Relaxed structures from a DFT study of Tl on Si's site at the perfect 60° dislocation in Si (Fd-3m)

They can include metastable forms and reference structures, such as a clean host or a free molecule. Learned potentials proposed many of the starting structures, and made any amorphous part.

The defect in the dipole's cell (Si575Tl, charge -1), relaxed in r2SCAN:
576
Lattice="18.2425 -18.9558 -1.0481 21.6862 18.9558 0.6063 0 0 15.3992" pbc="T T T"
Si 23.825 -0.403 -0.184
Si 25.966 0.443 -0.194
Si 17.622 -2.762 -0.063
Si 19.82 -16.204 0.009
Si 22.104 -15.407 0.021
Si 20.045 -6.722 0.048
Si 22.255 -5.927 0.046
Si 15.474 -3.597 0.006
Si 22.093 -3.561 -0.037
Si 24.298 -2.743 -0.02
Si 15.5 -15.41 0.067
Si 15.645 -13.066 0.135
Si 22.267 -13.041 0.07
Si 24.539 -12.281 0.11
Si 17.848 -12.242 0.087
Si 17.89 -9.885 0.105
Si 24.581 -9.892 0.106
Si 20.1 -9.084 0.08
Si 13.497 -6.832 0.144
Si 26.817 -6.683 0.117
Si 15.638 -5.95 0.086
Si 28.889 -3.363 0.106
Si 11.297 -3.178 0.141
Si 13.537 -9.149 0.174
Si 26.831 -9.096 0.165
Si 29.044 -5.781 0.175
Si 11.338 -9.88 0.342
Si 10.893 -0.929 0.33
Tl 31.411 -2.65 0.362
Si 9.125 -6.14 0.481
Si 38.794 -0.426 0.512
Si 32.305 -0.183 0.475
Si 34.551 0.451 0.522
Si 6.91 -6.781 0.604
Si 9.143 -3.855 0.586
Si 34.978 2.768 0.734
Si 4.991 -2.745 0.755
Si 30.795 3.846 0.897
Si 33.023 6.771 0.881
Si 5.436 -0.41 0.967
Si 7.71 0.311 1.037
Si 1.144 0.41 0.973
Si 30.806 6.131 1.001
Si 8.401 2.62 1.132
Si 28.594 9.87 1.142
Si 29.071 0.896 1.152
Si 28.645 3.145 1.335
Si 10.843 3.291 1.34
Si 10.842 5.745 1.294
Si 26.44 6.815 1.337
Si 13.087 9.066 1.312
Si 26.397 9.133 1.308
Si 24.301 13.067 1.349
Si 17.679 5.908 1.431
Si 24.297 5.933 1.396
Si 13.095 6.639 1.358
Si 19.89 6.707 1.431
Si 19.835 9.071 1.4
Si 15.344 9.869 1.373
Si 22.047 9.876 1.376
Si 22.094 12.236 1.395
Si 15.384 12.266 1.37
Si 17.661 13.022 1.412
Si 24.459 15.419 1.417
Si 15.624 2.725 1.494
Si 22.312 2.745 1.542
Si 17.833 3.544 1.513
Si 24.463 3.58 1.475
Si 17.823 15.392 1.462
Si 20.112 16.187 1.474
Si 13.975 -0.457 1.673
Si 20.539 -0.415 1.725
Si 16.114 0.388 1.661
Si 22.716 0.403 1.732
Si 27.19 -0.299 1.75
Si 18.758 -15.4 1.947
Si 18.749 -3.568 1.879
Si 14.373 -2.807 1.925
Si 20.931 -2.763 1.867
Si 16.524 -16.237 1.97
Si 18.928 -13.039 2.002
Si 21.165 -12.24 1.996
Si 21.215 -9.873 2.005
Si 16.793 -9.096 2.036
Si 23.451 -9.086 2.021
Si 16.734 -6.743 2.011
Si 23.411 -6.706 1.985
Si 18.918 -5.929 1.966
Si 25.642 -5.889 2.019
Si 12.362 -3.906 2.045
Si 25.494 -3.502 1.959
Si 27.716 -2.629 2.003
Si 14.576 -12.257 2.069
Si 14.61 -9.921 2.096
Si 27.974 -9.922 2.108
Si 30.227 -6.607 2.126
Si 12.433 -6.188 2.122
Si 10.234 -9.161 2.306
Si 32.536 -5.898 2.274
Si 31.197 0.761 2.283
Si 10.227 -6.861 2.366
Si 32.715 -3.543 2.402
Si 35.01 -2.769 2.374
Si 35.51 -0.429 2.441
Si 8.124 -2.949 2.546
Si 37.776 0.38 2.46
Si 5.862 -5.961 2.552
Si 5.938 -3.635 2.647
Si 33.955 3.624 2.676
Si 10.846 -0.896 2.774
Si 31.741 2.975 2.789
Si 34.056 5.951 2.778
Si 2.191 -0.398 2.897
Si 4.478 0.406 2.936
Si 8.569 -0.668 2.957
Si 4.953 2.742 2.993
Si 29.715 6.831 2.978
Si 29.695 9.134 3.037
Si 7.3 3.465 3.059
Si 7.419 5.855 3.092
Si 27.553 6.043 3.242
Si 9.709 6.599 3.196
Si 11.962 9.912 3.217
Si 25.308 9.935 3.226
Si 12.15 2.626 3.321
Si 14.287 5.878 3.303
Si 16.523 6.69 3.342
Si 23.192 6.725 3.319
Si 16.481 9.069 3.307
Si 23.136 9.08 3.294
Si 18.72 9.858 3.325
Si 18.771 12.228 3.334
Si 25.343 12.261 3.259
Si 21.012 13.028 3.331
Si 25.562 2.792 3.417
Si 14.397 3.495 3.382
Si 21.178 3.556 3.446
Si 27.651 3.716 3.366
Si 21.008 5.914 3.362
Si 21.191 15.39 3.388
Si 23.434 16.219 3.371
Si 12.69 0.307 3.501
Si 18.995 2.745 3.46
Si 17.221 -0.424 3.629
Si 19.385 0.398 3.621
Si 23.926 -0.392 3.681
Si 26.097 0.483 3.678
Si 22.086 -3.558 3.821
Si 17.63 -2.767 3.794
Si 24.292 -2.744 3.847
Si 19.824 -16.197 3.861
Si 15.466 -15.431 3.902
Si 22.105 -15.395 3.871
Si 22.272 -13.029 3.919
Si 17.838 -12.252 3.936
Si 20.096 -9.087 3.929
Si 20.044 -6.722 3.896
Si 15.637 -5.955 3.941
Si 22.255 -5.925 3.896
Si 15.484 -3.601 3.851
Si 11.22 -2.997 3.854
Si 15.629 -13.077 3.973
Si 24.545 -12.267 3.957
Si 17.885 -9.892 3.954
Si 24.591 -9.875 3.954
Si 26.847 -9.075 4.013
Si 13.509 -6.87 4.049
Si 26.836 -6.65 3.965
Si 29.088 -5.762 4.025
Si 29.083 -3.314 3.963
Si 13.541 -9.179 4.054
Si 11.336 -9.899 4.199
Si 31.529 -2.65 4.217
Si 32.073 -0.304 4.202
Si 9.134 -6.095 4.318
Si 34.412 0.411 4.328
Si 6.921 -6.754 4.444
Si 9.136 -3.796 4.41
Si 38.815 -0.43 4.37
Si 5.016 -2.745 4.62
Si 34.924 2.737 4.564
Si 33.014 6.75 4.74
Si 1.139 0.418 4.82
Si 30.797 3.815 4.79
Si 5.537 -0.421 4.857
Si 30.796 6.106 4.876
Si 7.881 0.29 4.974
Si 8.434 2.626 4.992
Si 28.598 9.894 4.985
Si 10.848 5.747 5.149
Si 26.427 6.855 5.131
Si 26.394 9.166 5.127
Si 10.858 3.298 5.199
Si 24.298 5.94 5.239
Si 13.098 6.636 5.209
Si 13.089 9.06 5.163
Si 15.353 9.836 5.239
Si 22.048 9.876 5.227
Si 15.399 12.218 5.235
Si 22.097 12.237 5.246
Si 24.307 13.063 5.21
Si 15.613 2.725 5.341
Si 28.719 2.986 5.327
Si 24.451 3.585 5.328
Si 17.675 5.904 5.282
Si 19.888 6.704 5.284
Si 19.836 9.069 5.251
Si 17.667 13.012 5.266
Si 17.865 15.381 5.324
Si 24.475 15.418 5.28
Si 20.138 16.182 5.335
Si 22.304 2.751 5.384
Si 17.829 3.537 5.363
Si 13.842 -0.502 5.496
Si 16.009 0.377 5.496
Si 22.715 0.408 5.548
Si 20.551 -0.416 5.555
Si 18.749 -3.573 5.735
Si 20.928 -2.764 5.722
Si 27.252 -0.32 5.675
Si 16.506 -16.233 5.812
Si 18.749 -15.403 5.795
Si 21.163 -12.241 5.847
Si 23.413 -6.705 5.834
Si 18.924 -5.931 5.817
Si 12.288 -3.737 5.808
Si 25.537 -3.507 5.791
Si 14.374 -2.81 5.762
Si 27.79 -2.643 5.845
Si 18.923 -13.042 5.852
Si 14.591 -12.275 5.924
Si 21.214 -9.873 5.855
Si 16.797 -9.096 5.887
Si 23.453 -9.086 5.871
Si 16.741 -6.742 5.862
Si 12.384 -6.061 5.938
Si 25.648 -5.891 5.871
Si 14.626 -9.95 5.956
Si 27.975 -9.915 5.958
Si 30.23 -6.611 5.979
Si 10.236 -9.14 6.147
Si 32.522 -5.871 6.087
Si 32.639 -3.473 6.141
Si 10.218 -6.839 6.206
Si 34.993 -2.757 6.19
Si 31.38 0.656 6.22
Si 35.467 -0.418 6.25
Si 37.754 0.384 6.288
Si 5.88 -5.954 6.405
Si 8.188 -2.948 6.418
Si 29.1 0.883 6.404
Si 5.985 -3.625 6.509
Si 34 3.625 6.537
Si 31.812 2.94 6.638
Si 34.071 5.951 6.632
Si 2.175 -0.394 6.73
Si 4.443 0.419 6.747
Si 4.954 2.749 6.835
Si 29.702 6.863 6.824
Si 8.771 -0.725 6.915
Si 7.301 3.481 6.899
Si 7.42 5.867 6.937
Si 29.695 9.161 6.882
Si 9.709 6.607 7.044
Si 27.574 3.891 7.136
Si 27.501 6.174 7.061
Si 23.143 9.082 7.144
Si 11.965 9.909 7.067
Si 25.326 9.91 7.085
Si 25.362 12.247 7.114
Si 12.153 2.593 7.179
Si 14.394 3.483 7.236
Si 14.284 5.867 7.157
Si 21.017 5.912 7.212
Si 16.523 6.672 7.2
Si 23.201 6.728 7.168
Si 16.486 9.047 7.166
Si 18.72 9.851 7.177
Si 18.772 12.22 7.187
Si 21.012 13.023 7.182
Si 21.199 15.383 7.244
Si 23.43 16.223 7.218
Si 18.998 2.742 7.309
Si 25.562 2.791 7.255
Si 21.182 3.552 7.299
Si 17.218 -0.419 7.444
Si 12.753 0.28 7.425
Si 23.825 -0.403 7.515
Si 19.396 0.397 7.45
Si 25.966 0.44 7.504
Si 17.615 -2.762 7.637
Si 19.823 -16.201 7.708
Si 22.108 -15.402 7.721
Si 20.044 -6.724 7.748
Si 22.256 -5.927 7.745
Si 15.468 -3.598 7.705
Si 22.101 -3.561 7.662
Si 24.311 -2.741 7.68
Si 15.48 -15.433 7.766
Si 15.634 -13.082 7.834
Si 22.273 -13.034 7.769
Si 17.839 -12.251 7.787
Si 24.547 -12.27 7.809
Si 17.887 -9.892 7.805
Si 24.593 -9.875 7.806
Si 20.097 -9.087 7.78
Si 13.495 -6.832 7.844
Si 26.842 -6.647 7.817
Si 15.636 -5.95 7.785
Si 29.095 -3.304 7.833
Si 11.297 -3.177 7.841
Si 13.536 -9.15 7.874
Si 26.85 -9.073 7.864
Si 29.097 -5.758 7.881
Si 11.337 -9.879 8.042
Si 31.543 -2.635 8.05
Si 10.893 -0.929 8.03
Si 32.228 -0.321 8.149
Si 9.125 -6.138 8.181
Si 38.799 -0.426 8.212
Si 34.506 0.396 8.218
Si 6.909 -6.774 8.303
Si 9.143 -3.853 8.286
Si 34.946 2.733 8.43
Si 4.999 -2.745 8.454
Si 30.795 3.845 8.597
Si 33.022 6.772 8.58
Si 5.44 -0.409 8.667
Si 7.713 0.312 8.737
Si 1.149 0.411 8.673
Si 30.806 6.132 8.702
Si 8.403 2.621 8.831
Si 28.59 9.879 8.841
Si 29.051 0.914 8.852
Si 28.641 3.162 9.04
Si 10.844 3.291 9.04
Si 10.843 5.744 8.994
Si 26.436 6.818 9.038
Si 13.088 9.06 9.012
Si 26.395 9.137 9.008
Si 24.305 13.066 9.048
Si 17.684 5.896 9.132
Si 24.296 5.934 9.095
Si 13.096 6.634 9.057
Si 19.892 6.703 9.13
Si 19.84 9.066 9.1
Si 15.347 9.856 9.072
Si 22.05 9.873 9.076
Si 22.1 12.233 9.094
Si 15.389 12.253 9.069
Si 17.666 13.019 9.112
Si 24.471 15.417 9.117
Si 15.623 2.723 9.193
Si 22.311 2.745 9.24
Si 17.835 3.535 9.214
Si 24.461 3.581 9.174
Si 17.837 15.389 9.163
Si 20.125 16.186 9.175
Si 13.975 -0.458 9.373
Si 20.538 -0.415 9.423
Si 16.113 0.387 9.361
Si 22.715 0.403 9.431
Si 27.187 -0.295 9.454
Si 18.757 -15.4 9.645
Si 18.745 -3.57 9.574
Si 25.539 -3.497 9.638
Si 14.371 -2.808 9.626
Si 20.926 -2.764 9.559
Si 16.52 -16.238 9.669
Si 18.927 -13.04 9.701
Si 21.166 -12.239 9.695
Si 21.217 -9.871 9.704
Si 16.791 -9.099 9.735
Si 23.455 -9.081 9.72
Si 16.732 -6.746 9.71
Si 23.416 -6.701 9.682
Si 18.915 -5.93 9.664
Si 25.651 -5.883 9.719
Si 12.36 -3.906 9.746
Si 27.786 -2.611 9.698
Si 14.573 -12.262 9.767
Si 14.607 -9.925 9.794
Si 27.974 -9.921 9.809
Si 30.229 -6.619 9.832
Si 12.432 -6.188 9.821
Si 32.522 -5.882 9.942
Si 10.232 -9.159 10.005
Si 32.637 -3.49 9.963
Si 34.992 -2.764 10.048
Si 31.174 0.713 9.978
Si 10.226 -6.86 10.066
Si 35.503 -0.431 10.139
Si 8.126 -2.949 10.248
Si 37.773 0.379 10.155
Si 5.863 -5.959 10.253
Si 5.94 -3.633 10.35
Si 33.954 3.616 10.373
Si 10.847 -0.897 10.475
Si 31.749 2.942 10.465
Si 34.052 5.946 10.476
Si 2.196 -0.398 10.596
Si 4.482 0.406 10.635
Si 8.57 -0.668 10.658
Si 4.955 2.743 10.693
Si 29.709 6.842 10.671
Si 29.691 9.142 10.733
Si 7.301 3.466 10.758
Si 7.421 5.857 10.791
Si 27.549 6.047 10.942
Si 9.709 6.599 10.895
Si 11.963 9.903 10.918
Si 25.308 9.935 10.928
Si 12.15 2.624 11.021
Si 14.288 5.874 11.004
Si 16.527 6.678 11.038
Si 23.192 6.725 11.019
Si 16.488 9.053 10.999
Si 23.137 9.079 10.995
Si 18.723 9.854 11.023
Si 18.775 12.224 11.033
Si 25.344 12.261 10.96
Si 21.017 13.025 11.028
Si 25.561 2.794 11.116
Si 14.398 3.493 11.082
Si 21.178 3.554 11.147
Si 27.65 3.721 11.074
Si 21.009 5.912 11.063
Si 21.207 15.386 11.082
Si 23.446 16.218 11.067
Si 12.69 0.306 11.201
Si 18.996 2.742 11.162
Si 17.221 -0.425 11.328
Si 19.386 0.396 11.321
Si 23.925 -0.391 11.379
Si 26.096 0.486 11.384
Si 15.484 -3.602 11.55
Si 22.086 -3.558 11.501
Si 17.63 -2.768 11.492
Si 24.292 -2.744 11.518
Si 19.823 -16.197 11.558
Si 15.466 -15.432 11.602
Si 22.105 -15.395 11.569
Si 22.271 -13.03 11.618
Si 17.837 -12.253 11.634
Si 20.096 -9.087 11.627
Si 20.043 -6.723 11.593
Si 15.637 -5.956 11.64
Si 22.254 -5.925 11.591
Si 11.22 -2.997 11.556
Si 15.628 -13.077 11.672
Si 24.544 -12.267 11.656
Si 17.885 -9.892 11.653
Si 24.591 -9.875 11.654
Si 26.846 -9.076 11.713
Si 13.509 -6.871 11.748
Si 26.835 -6.651 11.666
Si 29.086 -5.763 11.727
Si 29.077 -3.314 11.683
Si 13.54 -9.181 11.752
Si 11.334 -9.902 11.896
Si 31.527 -2.65 11.862
Si 32.066 -0.304 11.923
Si 9.134 -6.095 12.019
Si 34.409 0.41 12.029
Si 6.92 -6.753 12.146
Si 9.136 -3.796 12.112
Si 38.813 -0.431 12.064
Si 5.016 -2.746 12.322
Si 34.923 2.736 12.263
Si 33.011 6.747 12.437
Si 1.138 0.417 12.515
Si 30.792 3.81 12.46
Si 5.537 -0.422 12.558
Si 30.791 6.103 12.556
Si 7.881 0.29 12.675
Si 8.434 2.626 12.692
Si 28.597 9.895 12.685
Si 10.848 5.747 12.848
Si 26.426 6.855 12.833
Si 26.393 9.166 12.829
Si 10.858 3.298 12.898
Si 24.298 5.94 12.939
Si 13.098 6.635 12.908
Si 13.088 9.059 12.863
Si 15.352 9.837 12.91
Si 22.048 9.876 12.927
Si 15.398 12.219 12.91
Si 22.097 12.237 12.947
Si 24.307 13.063 12.91
Si 15.613 2.724 13.041
Si 28.721 2.972 13.026
Si 24.451 3.585 13.029
Si 17.675 5.904 12.984
Si 19.888 6.703 12.984
Si 19.836 9.069 12.952
Si 17.667 13.012 12.959
Si 17.862 15.381 13.004
Si 24.475 15.418 12.982
Si 20.137 16.181 13.012
Si 22.304 2.751 13.084
Si 17.829 3.537 13.065
Si 13.844 -0.502 13.196
Si 16.01 0.376 13.196
Si 22.715 0.408 13.248
Si 20.551 -0.416 13.255
Si 18.754 -3.572 13.43
Si 20.935 -2.764 13.414
Si 27.25 -0.324 13.377
Si 16.508 -16.234 13.511
Si 18.749 -15.404 13.492
Si 21.162 -12.244 13.546
Si 23.405 -6.712 13.531
Si 18.926 -5.93 13.516
Si 12.29 -3.738 13.509
Si 25.486 -3.516 13.466
Si 14.376 -2.811 13.462
Si 27.708 -2.66 13.526
Si 18.923 -13.043 13.55
Si 14.593 -12.271 13.623
Si 21.211 -9.876 13.554
Si 16.798 -9.094 13.586
Si 23.448 -9.091 13.57
Si 16.743 -6.74 13.561
Si 12.384 -6.063 13.638
Si 25.636 -5.9 13.568
Si 14.627 -9.946 13.654
Si 27.974 -9.917 13.658
Si 30.228 -6.605 13.682
Si 32.703 -3.527 13.708
Si 10.237 -9.143 13.846
Si 32.535 -5.886 13.756
Si 10.219 -6.841 13.905
Si 35.002 -2.765 13.865
Si 31.399 0.695 13.934
Si 35.467 -0.421 13.951
Si 37.753 0.382 13.982
Si 5.88 -5.956 14.108
Si 8.186 -2.949 14.12
Si 29.113 0.868 14.106
Si 5.983 -3.626 14.212
Si 34.005 3.631 14.237
Si 31.81 2.973 14.316
Si 34.073 5.956 14.33
Si 2.17 -0.394 14.428
Si 4.439 0.417 14.446
Si 4.952 2.748 14.534
Si 29.705 6.854 14.517
Si 8.77 -0.725 14.615
Si 7.299 3.479 14.598
Si 7.418 5.865 14.636
Si 29.697 9.153 14.577
Si 9.708 6.606 14.743
Si 27.579 3.884 14.834
Si 27.503 6.167 14.76
Si 23.142 9.082 14.845
Si 11.963 9.914 14.767
Si 25.325 9.91 14.787
Si 25.361 12.247 14.815
Si 12.153 2.594 14.879
Si 14.394 3.484 14.936
Si 14.283 5.87 14.857
Si 21.016 5.912 14.913
Si 16.519 6.685 14.895
Si 23.201 6.728 14.869
Si 16.479 9.064 14.858
Si 18.717 9.856 14.875
Si 18.768 12.225 14.885
Si 21.007 13.025 14.88
Si 21.183 15.387 14.938
Si 23.419 16.224 14.914
Si 18.999 2.744 15.01
Si 25.563 2.791 14.954
Si 21.183 3.552 15
Si 17.22 -0.419 15.144
Si 12.753 0.28 15.124
Si 19.397 0.397 15.151
